* InAl7N8 (space group Cm), interstitial B (B_i), ordered alloy: r2SCAN meta-GGA (remark: this charge state isn't settled) minimum B–N interatomic distance in charge state -1 1.41 Å